Within GGA-PBEsol, BeTe in No. 216 (uniaxial strain ∥ [111]: +2%) is found to have a hole eff. mass (directional harmonic avg.) of 0.281 m₀, a Voigt–Reuss–Hill shear modulus of 40.59 GPa, an aggregate Young's modulus Y (VRH) of 98.66 GPa, a strain energy Es of 3.017 meV per atom and an applied uniaxial stress (σ > 0 for tension) of 2.323 GPa. BN in F-43m (+1% biaxial strain in the (110) plane) was studied in GFN1-xTB (tight binding), where its hole eff. mass (directional harmonic avg.) equals 0.761 m₀, its strain energy Es equals 3.628 meV per atom and its mean in-plane stress (negative in compression) equals 9.680 GPa. Within r²SCAN, half-Heusler HfPtGe in No. 216 is found to have a hole eff. mass (directional harmonic avg.) of 0.310 m₀. InGaN₂ in No. 156 was studied in GLLB-SC, where its hole eff. mass (directional harmonic avg.) equals 0.339 m₀.